formula	space group	theory	theoretical absorption onset relative to the band gap [eV]	direct absorption edge (α = 10 μm⁻¹) [eV]	optical absorption coefficient for vertical transitions at a wavelength of 589 nm [per μm]	ideal PCE at 0.5 μm absorber thickness (direct transitions only) [%]
CsRbSe5	Cm, #8	r²SCAN+rVV10 shifted to the HSE06 gap	0.12	2.03	13	25.6
Na3Y3HfSe8	R-3m, #166	r²SCAN+rVV10 shifted to the HSE06 gap	0.32	3.35	0.00	9.6
CsAg3Cl4	Cmmm, #65	r²SCAN+rVV10 shifted to the HSE06 gap	1.11	4.81	0.00	1.4
Na2ScSbSe4	P2/m, #10	r²SCAN+rVV10 shifted to the HSE06 gap	0.25	2.36	1.6	20.4
CsTl2HCl4	Fmm2, #42	r²SCAN shifted to the HSE06 gap+SOC	0.56	3.92	0.00	4.0
GdYCu2O2Se2	P4mm, #99	r²SCAN shifted to the HSE06 gap	0.05	3.09	0.00	12.1
KNaWS4	P2_1/m, #11	r²SCAN+rVV10 shifted to the HSE06 gap	0.29	3.04	0.00	5.9
SrGa2As2	P2/m	r²SCAN shifted to the HSE06 gap	0.37	2.20	8.0	20.6
K3Nb2AsSe11	Cc, #9	r²SCAN+rVV10 shifted to the HSE06 gap	0.06	2.06	11	21.8
CsZrSe2F	P2_1/m, #11	r²SCAN+rVV10 shifted to the HSE06 gap	0.21	2.33	0.16	16.4
Na2PbTeSe	Cmcm	r²SCAN shifted to the HSE06 gap+SOC	0.57	1.75	31	7.6
FeAuBr4	P-42c	r²SCAN+U+rVV10 shifted to the HSE06 gap	0.27	2.25	0.00	16.7